| Crystal | Symmetry | System | Functional | Remark | γ_surf [J/m^2] |
|---|---|---|---|---|---|
| orthorhombic TiTaSi4 | #38 | (010) face, 5.3 Å thin film | DFT (PBE) | doubtful: it includes the strain energy of another functional's geometry | 1.9 |
| WMo4C5 | Amm2 | (010) surface, 14.5 Å film | DFT (PBEsol) | - | 3.8 |
| BaCaF4 | R-3m | (11-20) surface, 6.2 Å film | PW91 | doubtful: it includes the strain energy of another functional's geometry | 0.4 |
| B33 ZrNi | #63 | (010) face, 4.9 Å thin film | MACE-MPA-0 (machine-learned potential) | - | 1.4 |
| hexagonal AuAg3 | #194 | (0001) face, 4.7 Å thin film | DFT (PBEsol) | - | 1.0 |
| L10 PdPt | #123 | (101) face, 13.5 Å thin film | DFT (PBEsol) | - | 1.8 |
| ε-TaN | #189 | (10-10) face, 12.0 Å thin film | DFT (PBEsol) | - | 3.0 |
| Al2NP | P3m1 | (11-20) surface, 5.2 Å film | DFT (PBEsol) | - | 0.8 |
| hexagonal WPb2 | #180 | (0001) face, 12.7 Å thin film | DFT (PBE) | - | 0.4 |
| trigonal NiAgIn3 | #156 | (11-20) face, 7.0 Å thin film | DFT (LDA) | doubtful: it includes the strain energy of another functional's geometry | 0.9 |
| monoclinic GeCSi6 | #8 | (010) face, 7.3 Å thin film | DFT (r2SCAN) | - | 1.3 |
| B1 AlN | - | (001) face, 16.2 Å thin film | DFT (PBEsol) | - | 1.5 |
| PdSn | Pnma | (001) surface, 6.3 Å film | DFT (PBEsol) | - | 1.1 |
| L10 PtZn | - | (110) face, 10.2 Å thin film | MACE-MPA-0 (machine-learned potential) | - | 1.5 |
| orthorhombic Hf2NbN3 | #71 | (001) face, 4.7 Å thin film | DFT (PBEsol) | - | 3.0 |
| TiNbGe2Si2 | C2 | (100) surface, 6.5 Å film | MACE-MPA-0 (machine-learned potential) | - | 1.7 |
| delafossite PdCoO2 | #166 | (11-20) face, 4.3 Å thin film | MACE-MPA-0 (machine-learned potential) | - | 0.8 |
| rhombohedral BAlSb2 | #160 | (11-20) face, 8.1 Å thin film | DFT (LDA) | - | 0.6 |
| rhombohedral GaAl3Sb4 | #160 | (11-20) face, 10.9 Å thin film | r²SCAN+D3(BJ) | doubtful: it includes the strain energy of another functional's geometry | 0.8 |
| monoclinic NbWSi4 | #12 | (100) face, 4.0 Å thin film | DFT (LDA) | doubtful: it includes the strain energy of another functional's geometry | 2.4 |
| trigonal TaW2 | #164 | (10-10) face, 11.8 Å thin film | revPBE | doubtful: it includes the strain energy of another functional's geometry | 3.3 |
| Cs2AgF4 | I4/mmm | (001) surface, 14.8 Å film | DFT (PBE) | - | 0.1 |
| hexagonal Li3Sb | P63/mmc | (0001) surface, 16.7 Å film | DFT (r2SCAN) | doubtful: it includes the strain energy of another functional's geometry | 0.4 |
| monoclinic Cu2NI | #5 | (100) face, 4.7 Å thin film | RPBE | - | 0.2 |